Sn substituting for Ti in BaTiO3 in Pm-3m (1 in 8) was studied in GGA-PBE (remark: doubtful: it includes the strain energy of another functional's geometry), where its substitutional energy equals 4.39 eV. Within PET-MAD-S 1.6 (machine-learned potential), ScInN2 in C2/m is found to have a bulk elastic modulus of 193 GPa. InAlP2 in Cm was studied in GGA-PBE, where its crystal density equals 3.610 g/cm³, its nearest-neighbor distance averaged over all atoms equals 2.429 angstrom, its lattice parameter a equals 13.41 angstrom, its unit-cell parameter b equals 4.046 angstrom, its lattice constant c equals 7.016 angstrom and its β angle of the conventional unit cell equals 99.96 deg. Within GGA-PBEsol, 2H-carborundum(11-20) (hydrogen-terminated film, 7.7 Å thick) is found to have an ionization potential (IP) of 5.15 eV. MgZnSSe in I2_12_12_1 was studied in PBEsol0, where its calculated VBM–CBM gap equals 3.90 eV. The (100) surface of InAl2PAs2 in I-4m2 (8.1 Å film) was studied in revTPSS (remark: doubtful: it includes the strain energy of another functional's geometry), where its surface energy σ equals 0.67 J/m2. Within GGA-PBE, alpha-lead difluoride(010) (3.9-Å-thick slab) is found to have an ionization potential (IP) of 6.49 eV. L12 Fe3Pd(111) (6.5-Å-thick slab) was studied in GGA-PBE, where its D(E) averaged from about 0.2 eV below to about 0.2 eV above EF equals 1.311 states/eV per atom, its near-EF spin polarization equals -77.49 % and its highest spin moment of any atom equals 2.955 μB. The (001) surface of FeB-type TiSi in Pnma (5.0 Å film) was studied in LDA, where its surface energy σ equals 2.81 J/m2. Within r²SCAN, a neutral nitrogen interstitial defect in hcp copper in P6_3/mmc (biaxially strained by +2% in the (0001) plane, cell of 36 atoms) is found to have a D(E) averaged from about 0.4 eV below to about 0.4 eV above EF of 0.273 states/eV per atom. Zr2SiGeO8 in Pmmm was studied in SevenNet-0 (machine-learned potential), where its formation enthalpy equals -2.54 eV/atom. Within SCAN, Si12C10SnGe in Amm2 is found to have a D(E) averaged from about 0.4 eV below to about 0.4 eV above EF of 0.063 states/eV per atom.